Calculated properties

Crystal	System	Theory	Remark	Thickness coupling coefficient kt² [%]
wurtzite AlN co-doped with Ca (4.17% of cation sites) and Sn (4.17% of cation sites)	zero stress, one Al44Ca2Sn2N48 special quasirandom structure (SQS)	DFT (LDA)	the same calculation in r2SCAN+rVV10 missed its lab check	8.6
wurtzite AlN with Mg on 16.7% of the cation sites and Ta on 8.33% of the cation sites	(0001) film at +3% biaxial strain, one quasi-random Al36Mg8Ta4N48 cell	DFT-PBEsol	the same calculation in r2SCAN+rVV10 missed its lab check	30.8
wurtzite AlN co-doped with Sr (25% of cation sites) and Ti (25% of cation sites)	zero stress, one Al24Sr12Ti12N48 special quasirandom structure (SQS)	r2SCAN+rVV10	this method missed its lab check	8.1
wurtzite Al0.75Sc0.25N with P on 4.17% of the anion sites	stress-free, one quasi-random Al36Sc12P2N46 cell	DFT (LDA)	the same calculation in r2SCAN+rVV10 missed its lab check	14.8
wurtzite GaN with Sc on 25% of the cation sites	(0001) film at -1% biaxial strain, one quasi-random Ga36Sc12N48 cell	r2SCAN+rVV10	not checked against measurements	4.7
beryllium-doped wurtzite ZnO (25% of cation sites)	(0001)-oriented film at +2% biaxial strain, single Zn36Be12O48 special quasirandom structure	DFT (LDA)	not checked against measurements	9.9
wurtzite GaN with Ca on 25% of the cation sites and Hf on 25% of the cation sites	stress-free, one quasi-random Ga24Ca12Hf12N48 cell	DFT-r2SCAN	not checked against measurements	14.3
boron-doped wurtzite GaN (8.33% of cation sites)	zero stress, one Ga44B4N48 special quasirandom structure (SQS)	r2SCAN+rVV10	not checked against measurements	0.9
wurtzite GaN with 8.33% of the anions replaced by As	Ga48N44As4 supercell, zero stress	DFT (LDA)	not checked against measurements	1.5
wurtzite GaN doped with Sc (16.7% of all cation sites), with the dopants restricted to alternating c-planes	Ga40Sc8N48 supercell, zero stress	DFT-PBEsol	not checked against measurements	3.2
wurtzite Al0.83Sc0.17N with Gd on 12.5% of the cation sites	stress-free, one quasi-random Al34Sc8Gd6N48 cell	r2SCAN+rVV10	this method missed its lab check	14.8
indium-doped wurtzite AlN (33.3% of cation sites)	(0001)-oriented film at +3% biaxial strain, single Al32In16N48 special quasirandom structure	r2SCAN+rVV10	this method missed its lab check	11.8
wurtzite GaN with Er on 50% of the cation sites	stress-free, one quasi-random Ga24Er24N48 cell	DFT-r2SCAN	not checked against measurements	19.2
yttrium-doped wurtzite GaN (16.7% of cation sites)	(0001)-oriented film at -1% biaxial strain, single Ga40Y8N48 special quasirandom structure	DFT-r2SCAN	not checked against measurements	3.4
wurtzite GaN with Be on 4.17% of the cation sites and O on 4.17% of the anion sites	stress-free, one quasi-random Ga46Be2N46O2 cell	DFT-HSE06	not checked against measurements	1.9
AlN (wurtzite), Si content 6.25% of cation sites, compensating cation vacancies 2.08% of cation sites	(0001)-oriented film at -1% biaxial strain, single Al44Si3N48 special quasirandom structure	DFT (LDA)	the same calculation in r2SCAN+rVV10 missed its lab check	6.2